Computed values

Formula; Space group; Functional; net magnetic moment (non-collinear calculation) [μB per formula unit]
NpO₄Y; R3̄m; r2SCAN, by a search for non-collinear orders; 0.00